Computed values

* CePdP (P63/mmc), B substituting for P, 1 in 8: DFT-PBEsol unit cell dimension a 4.132 angstrom, unit-cell edge length c 7.677 angstrom, average distance from the dopant site to its 3 nearest neighbors 2.248 angstrom, per-atom volume change ΔV/V$_{0}$ -1.780 %
* B3P2As (P3m1): DFT-PBEsol unit cell dimension a 3.258 angstrom, unit-cell edge length c 7.982 angstrom
* Ge$_{2}$Sb$_{4}$STe$_{7}$ (Pm, monoclinic): r²SCAN+rVV10 unit cell dimension a 7.260 angstrom, length of lattice vector b 4.197 angstrom, unit-cell edge length c 14.06 angstrom
* niobium silicide Nb$_{5}$Si$_{3}$ (Fmmm, orthorhombic), Ge at the Si position (Ge$_{\mathrm{Si}}$) (9-fold site), site fraction 1/12: DFT-r2SCAN unit cell dimension a 9.328 angstrom, length of lattice vector b 9.325 angstrom, unit-cell edge length c 11.89 angstrom, average distance from the dopant site to its 9 nearest neighbors 2.622 angstrom, per-atom volume change ΔV/V$_{0}$ 0.379 %
* intermetallic Ag$_{7}$Cu$_{2}$In$_{3}$ (Pm, monoclinic), Sn at the In position (Sn$_{\mathrm{In}}$) (12-fold site), site fraction 1/9: DFT-r2SCAN (remark: doubtful: the cells may differ in a second way, such as a distortion that only some of them made, so their differences needn't come from the stated change) unit cell dimension a 4.959 angstrom, length of lattice vector b 9.340 angstrom, unit-cell edge length c 5.202 angstrom, average distance from the dopant site to its 12 nearest neighbors 3.015 angstrom, per-atom volume change ΔV/V$_{0}$ 0.925 %
* K$_{2}$SCl$_{6}$ (Fm$\bar{3}$m, cubic): DFT-HSE06 unit cell dimension a 9.853 angstrom, mass per unit volume 2.242 g/cc, average nearest-neighbor distance 2.563 angstrom, mean nearest-neighbour (NN) separation for chlorine 2.299 angstrom
* strontium rhodium indium arsenide Sr$_{2}$Rh$_{4}$InAs$_{3}$ (C222, orthorhombic), Ru at the Rh position (Ru$_{\mathrm{Rh}}$) (site 2 of 3), site fraction 1/12: DFT-r2SCAN unit cell dimension a 6.029 angstrom, length of lattice vector b 6.036 angstrom, unit-cell edge length c 10.59 angstrom, average distance from the dopant site to its 4 nearest neighbors 2.484 angstrom, per-atom volume change ΔV/V$_{0}$ -0.116 %
* TbAl2 (Fd-3m): DFT-PBEsol unit cell dimension a 7.775 angstrom [experiment: a = 7.87 Å]
* Mg3Y3AgZn2 (P-62m): DFT-r2SCAN unit cell dimension a 7.541 angstrom, unit-cell edge length c 4.184 angstrom, mass per unit volume 4.660 g/cc, average nearest-neighbor distance 2.916 angstrom, min. internuclear distance 2.799 angstrom
* cadmium zinc telluride Cd$_{2}$ZnTe$_{3}$ (Cc, monoclinic), As at the Te position (As$_{\mathrm{Te}}$) (site 2 of 3), site fraction 1/18: DFT-r2SCAN unit cell dimension a 7.789 angstrom, length of lattice vector b 13.56 angstrom, unit-cell edge length c 7.787 angstrom, average distance from the dopant site to its 4 nearest neighbors 2.545 angstrom, per-atom volume change ΔV/V$_{0}$ -1.390 %
* BaSi2 (P4332), Sr substituting for Ba, 1 in 8: DFT-r2SCAN unit cell dimension a 6.713 angstrom, average distance from the dopant site to its 8 nearest neighbors 3.349 angstrom, per-atom volume change ΔV/V$_{0}$ -1.040 %
* Cu2B2S3Se (C2), Hg substituting for Cu, 1 in 8: DFT-r2SCAN unit cell dimension a 10.39 angstrom, length of lattice vector b 5.074 angstrom, unit-cell edge length c 5.236 angstrom, average distance from the dopant site to its 4 nearest neighbors 2.579 angstrom, per-atom volume change ΔV/V$_{0}$ 3.091 %